Simulation summary

Within r²SCAN, MgCd3Zn2S6 (P3m1) is found to have a ΔE_f of -1.00 eV/atom.